First-principles data

[r2SCAN ΔSCF] β-Si3N4 (P63/m), Tc on Si's site, charge -1, atom: Si with 4 N at 1.66 to 1.76 Å, 3.0 Å from the defect (remark: such values missed their lab check; the frozen core may make Si's shifts 10 to 20% too large): Si 2p core-electron binding energy shift (ΔCEBE) relative to the pristine lattice = -1.00 eV, Si 2p BE shift due to initial-state effects, relative to the perfect lattice = -0.92 eV, final-state contribution to the Si 2p core-level shift relative to the perfect crystal = -0.08 eV
[harmonic transition-state theory on RPBE//rev-vdW-DF2] decomposition of surface-bound Si2H6 to surface-bound SiH3SiH2 and H on Mo(110) with 4.5 coadsorbed N(CH3)2 per nm², 1.12 nm² cell (remark: it may split as it lands; the saddle is mainly another motion than the bond's breaking; the reactant is unbound in this method, so this means little): log₁₀ of the forward rate constant kf (s⁻¹) at 200 °C = -6.3, log₁₀ of the forward rate constant kf (s⁻¹) at 300 °C = -3.3, log₁₀ of the forward rate constant kf (s⁻¹) at 400 °C = -1.2
[DFT-PBEsol] zinc-blende InP (F-43m), interstitial Ge (Ge_{i}) diffusion, path: the lowest for long-range travel, charge +2 (remark: the same calculation in r2SCAN missed its lab check): ΔP_min, lowest principal value of the transition-state elastic dipole tensor less the orientational average of the ground-state one (P > 0 for expansion) = -3.8 eV, intermediate principal value of the saddle-point elastic dipole tensor relative to the orientation-averaged ground state (positive = expansive) = 3.7 eV, largest principal value of the saddle-point elastic dipole tensor relative to the orientationally averaged ground-state dipole tensor (positive for lattice expansion) = 3.7 eV
[transition-state theory on optB88-vdW//r2SCAN+rVV10] methylated a-SiO2 slab modeling SiOCH, bearing 2.8 Si-CH3 groups and 1.4 OH groups per nm², reaction O-[C3H9Si]* + MoO2Cl2 → O-MoOCl2(O[C3H9Si])* at a full inhibitor layer of (dimethylamino)trimethylsilane (bound by SiMe3(NMe2) + H* → SiC3H9* + C2H7N; 0.7 per nm²), 1.45 nm² cell, gas at 10 Pa (remark: not checked against measurements; one patch of a glass that a learned potential made; the slab may have a lower form; with estimated vibrations): log10 k_fwd (k_fwd in s⁻¹, adsorbed reactant) at 400 °C = -0.4